Formula	Symmetry	Case	Method	Remark	Result
Sr2Ti6O13 (1 0 0)	C2/m	Sr-terminated, with O beneath, from the bulk band edges	HSE06	-	E_vac − E_CBM 2.6 eV
Ag2GaAlTe4	I-4	Te vacancy	r²SCAN+rVV10 with HSE06 band edges	-	(+2/0) charge transition level above the VBM 0.29 eV; (+2/0) charge transition level below the CBM 1.36 eV; (0/-1) charge transition level above the VBM 0.56 eV; (0/-1) charge transition level below the CBM 1.08 eV; (-1/-2) charge transition level above the VBM 1.13 eV; (-1/-2) charge transition level below the CBM 0.51 eV
β-Si3N4	P63/m	C on Si's site next to interstitial H	HSE06	-	metastable (-2/-3) charge transition level above the VBM 4.16 eV; metastable (-2/-3) charge transition level below the CBM 1.62 eV
RuSbAs (1 0 0)	Pmn2_1	terminated by half a layer of RuSbAs, with RuSbAs beneath, from the bulk band edges	HSE06	-	IP 4.6 eV
Pb2B2O5	P1	Eu atom occupying a Pb lattice site, lattice site 1a (0.66 0.47 0.66), growth environment most favourable for its incorporation	r²SCAN with HSE06 band edges	-	formation energy at the VBM for charge state +1 -0.78 eV; formation energy at the VBM for charge state 0 0.99 eV; formation energy at the VBM for charge state -1 4.61 eV
beta-gallium(III) oxide	-	Bi atom occupying a Ga lattice site, on the 4i (0.34, 0, 0.19) site	r²SCAN with HSE06 band edges	further charges may be stable	(+2/+1) charge transition level above the VBM 1.81 eV; (+2/+1) charge transition level below the CBM 2.37 eV; (+1/0) charge transition level above the VBM 2.11 eV; (+1/0) charge transition level below the CBM 2.07 eV
ordered Mg0.5Cd0.5Se	R3m	Se self-interstitial, under the most favorable growth conditions for the defect	r²SCAN+rVV10 with HSE06 band edges	-	formation energy at the VBM for charge state +2 1.17 eV; formation energy at the VBM for charge state +1 1.27 eV; formation energy at the VBM for charge state 0 1.46 eV; formation energy at the VBM for charge state -1 4.51 eV; formation energy at the VBM for charge state -2 6.53 eV
K2NiO2 (1 1 0)	I4/mmm	K2NiO2-terminated, with K2NiO2 beneath, from the bulk band edges	r²SCAN+U	-	IP 4.8 eV